Simulation summary

At the r²SCAN level, La2Pd3 (Cmce) shows an electron occupation of the 5d subshell per lanthanum atom of 2.1, a centroid of the occupied La 5d PDOS (EF = 0) of -2.41 eV, an electron occupation of the 4f subshell per lanthanum atom of 0.2, a centroid of the occupied La 4f PDOS (EF = 0) of -2.43 eV, an electron occupation of the 4d subshell per palladium atom of 9.2 and a centroid of the occupied Pd 4d PDOS (EF = 0) of -3.25 eV.
At the r²SCAN+U level, V2O2(AsO4) (P212121) shows an electron occupation of the 3d subshell per vanadium atom of 3.0, a barycentre of the filled part of the V 3d band referenced to the valence band edge Ev of -3.04 eV, an electron occupation of the 4s subshell per arsenic atom of 0.5, a barycentre of the filled part of the As 4s band referenced to the valence band edge Ev of -10.64 eV, an electron occupation of the 4p subshell per arsenic atom of 1.1 and a barycentre of the filled part of the As 4p band referenced to the valence band edge Ev of -6.93 eV.
At the r²SCAN level, monoclinic Ba2Pd3Ga2 (C2/m) shows an electron occupation of the 5p subshell per barium atom of 5.9, a centroid of the occupied Ba 5p PDOS (EF = 0) of -14.05 eV, an electron occupation of the 4d subshell per palladium atom of 9.4, a centroid of the occupied Pd 4d PDOS (EF = 0) of -2.97 eV, an electron occupation of the 4s subshell per gallium atom of 1.4 and a centroid of the occupied Ga 4s PDOS (EF = 0) of -6.23 eV.
According to r²SCAN+rVV10, rhombohedral La6SeCl8 (R-3) has an electron occupation of the 5d subshell per lanthanum atom of 2.0, a centroid of the occupied La 5d PDOS (EF = 0) of -3.17 eV, an electron occupation of the 4f subshell per lanthanum atom of 0.2, a centroid of the occupied La 4f PDOS (EF = 0) of -2.24 eV, an electron occupation of the 4p subshell per selenium atom of 4.3 and a centroid of the occupied Se 4p PDOS (EF = 0) of -4.64 eV.
According to r²SCAN, monoclinic HfZrTiNi2Pd2As4 (Pm) has an electron occupation of the 4p subshell per arsenic atom of 3.8 and a centroid of the occupied As 4p PDOS (EF = 0) of -4.37 eV.
At the r²SCAN level, tetragonal Sr5SnGe2 (I4/mcm) shows an electron occupation of the 5s subshell per tin atom of 1.7, a centroid of the occupied Sn 5s PDOS (EF = 0) of -6.52 eV, an electron occupation of the 5p subshell per tin atom of 4.4, a centroid of the occupied Sn 5p PDOS (EF = 0) of -1.04 eV, an electron occupation of the 4s subshell per germanium atom of 1.6 and a centroid of the occupied Ge 4s PDOS (EF = 0) of -7.54 eV.
At the r²SCAN level, monoclinic Am(CN2)Cl (P21/m) shows an electron occupation of the 6d subshell per americium atom of 1.3, a barycentre of the filled part of the Am 6d band referenced to the valence band edge Ev of -4.39 eV, an electron occupation of the 5f subshell per americium atom of 6.3, a barycentre of the filled part of the Am 5f band referenced to the valence band edge Ev of -0.89 eV, an electron occupation of the 2p subshell per carbon atom of 1.9 and a barycentre of the filled part of the C 2p band referenced to the valence band edge Ev of -5.63 eV.
According to r²SCAN, tetragonal HfIr2Pd (P4/mmm) has an electron occupation of the 5d subshell per hafnium atom of 3.0, a centroid of the occupied Hf 5d PDOS (EF = 0) of -3.35 eV, an electron occupation of the 5d subshell per iridium atom of 7.9, a centroid of the occupied Ir 5d PDOS (EF = 0) of -2.96 eV, an electron occupation of the 4d subshell per palladium atom of 9.1 and a centroid of the occupied Pd 4d PDOS (EF = 0) of -3.86 eV.
According to r²SCAN, cubic La4RuCd (F-43m) has an electron occupation of the 4d subshell per cadmium atom of 9.9 and a centroid of the occupied Cd 4d PDOS (EF = 0) of -8.69 eV.
At the r²SCAN+U level, NiVSbO6 (P-31c) shows an electron occupation of the 5p subshell per antimony atom of 1.0, a barycentre of the filled part of the Sb 5p band referenced to the valence band edge Ev of -4.90 eV, an electron occupation of the 2p subshell per oxygen atom of 4.9 and a barycentre of the filled part of the O 2p band referenced to the valence band edge Ev of -2.76 eV.
At the r²SCAN level, YMgZn4 (F-43m) shows an electron occupation of the 4d subshell per yttrium atom of 3.0, a centroid of the occupied Y 4d PDOS (EF = 0) of -2.26 eV, an electron occupation of the 3d subshell per zinc atom of 10 and a centroid of the occupied Zn 3d PDOS (EF = 0) of -7.67 eV.
According to r²SCAN, triclinic Ag5Au4Sn (P-1) has an electron occupation of the 5p subshell per tin atom of 3.0 and a centroid of the occupied Sn 5p PDOS (EF = 0) of -3.91 eV.
At the r²SCAN+rVV10 level, orthorhombic TaNb2WSe8 (Imm2) shows an electron occupation of the 5d subshell per tantalum atom of 3.9, an electron occupation of the 4d subshell per niobium atom of 4.1, a centroid of the occupied Nb 4d PDOS (EF = 0) of -2.83 eV, an electron occupation of the 5d subshell per tungsten atom of 4.9, a centroid of the occupied W 5d PDOS (EF = 0) of -2.78 eV and an electron occupation of the 4p subshell per selenium atom of 4.3.
According to r²SCAN, trigonal PbMgCdF6 (P-31c) has an electron occupation of the 6s subshell per lead atom of 1.9, a barycentre of the filled part of the Pb 6s band referenced to the valence band edge Ev of -4.24 eV, an electron occupation of the 6p subshell per lead atom of 0.6, a barycentre of the filled part of the Pb 6p band referenced to the valence band edge Ev of -3.25 eV, an electron occupation of the 4d subshell per cadmium atom of 9.9 and a barycentre of the filled part of the Cd 4d band referenced to the valence band edge Ev of -5.66 eV.
According to r²SCAN, tetragonal ScMnPt2 (I4/mmm) has an electron occupation of the 3d subshell per scandium atom of 1.9, a centroid of the occupied Sc 3d PDOS (EF = 0) of -3.20 eV, an electron occupation of the 3d subshell per manganese atom of 5.4, a centroid of the occupied Mn 3d PDOS (EF = 0) of -3.50 eV, an electron occupation of the 5d subshell per platinum atom of 9.0 and a centroid of the occupied Pt 5d PDOS (EF = 0) of -3.88 eV.
According to r²SCAN+U, orthorhombic VWO4 (Pbcn) has an electron occupation of the 3d subshell per vanadium atom of 3.1, a centroid of the occupied V 3d PDOS (EF = 0) of -2.97 eV, an electron occupation of the 5d subshell per tungsten atom of 3.2, a centroid of the occupied W 5d PDOS (EF = 0) of -5.55 eV, an electron occupation of the 2p subshell per oxygen atom of 4.9 and a centroid of the occupied O 2p PDOS (EF = 0) of -5.21 eV.